Computed values

An interstitial hydrogen atom paired with hafnium-site magnesium in ferroelectric orthorhombic HfO2 (charge 0, spin 1/2, about C1 symmetry, nucleus: Hf with 7 O at 2.02 to 2.27 Å, 2.27 Å from the atom with the most spin) was studied in PBEsol on HSE06 geometries (remark: this charge is never the stable one; the electron may be partly the host's own; the isotropic part lacks core polarization), where its A_iso(¹⁷⁷Hf) equals -12.3 MHz and its ¹⁷⁷Hf anisotropic hyperfine parameter b (A∥ = a + 2b) equals -0.31 MHz.